r2SCAN gives Sc5Ge4 [Pnma] a V/N of 20 Å^3/atom.